α-cristobalite SiO₂(101) slab bearing 4.9 single silanols (≡Si-OH) per square nanometer of surface, band of the O-H stretch of hydrogen-bonded OH bonded to Hf and Si (one mode per cell) at the reacting site before the step O-HfCl3* + glycol → O-HfCl2(OCH2CH2OH)* + HCl (earlier: HfCl4 binds at O-H and loses Cl as HCl), cell covering 1.6 square nanometres by r2SCAN+rVV10 (remark: such values missed their lab check in r2SCAN+rVV10; rough for a hydrogen-bonded group) → anharmonic wavenumber (Morse estimate) 3326 cm-1